We ran r²SCAN on La2Pt3GaSi4 in P-4m2 and found that its nearest-neighbour Pt–Si distance is 2.44 Å, its nearest-neighbour Ga–Si distance is 2.55 Å and its nearest-neighbour La–Si distance is 3.25 Å.
We ran r²SCAN on Ca2AlSi in P21/m and found that its nearest-neighbour Al–Si distance is 2.53 Å and its nearest-neighbour Ca–Si distance is 3.14 Å.
We ran r²SCAN on LuIrSn in P-62m and found that its nearest-neighbour Ir–Sn distance is 2.73 Å and its nearest-neighbour Lu–Ir distance is 2.96 Å.
When In3AlF6 in Fm-3m is calculated with r²SCAN, the nearest-neighbour Al–F distance is 1.81 Å and the nearest-neighbour In–F distance is 2.58 Å.